Simulation summary

Crystal & Space group & Case & Functional & Volume [Å³ per atom] \\
\hline
NbTi2N4 & Cmmm, orthorhombic & - & DFT (PBEsol) & 10.7 \\
Al4Ir2Mn & I4/mmm, tetragonal & without spin polarization & DFT (r2SCAN) & 13.3 \\
MnNi31O32 & Pmmm, orthorhombic & - & r²SCAN+U & 9.2 \\
CuBS2 & P2_1/c, monoclinic & - & r²SCAN+rVV10 & 17.2 \\
Y3SbO6 & Ibca, orthorhombic & - & hybrid DFT (HSE06) & 15.1 \\
Mg2LaCa4LiS8 & C2/m, monoclinic & - & DFT (r2SCAN) & 21.7 \\
Cu3PSe3S & Pmn2_1, orthorhombic & - & HSEsol & 19.2 \\
Co3Ti2Si & P6_3/mmc, hexagonal & - & DFT (PBEsol) & 11.9 \\